First-principles data

- Sr3VIr2O9 [P63/mmc]: r2SCAN highest spin moment of any atom 0.410 μB
- RbSn₃VO₉ [P6̄c2]: PBE+U highest spin moment of any atom 0.000 μB
- Fe2OF3 [Cmcm]: PBEsol (remark: not the ground state) highest spin moment of any atom 3.839 μB
- Ni₂In₂O₅ [Cmc2₁]: PBE+U highest spin moment of any atom 1.810 μB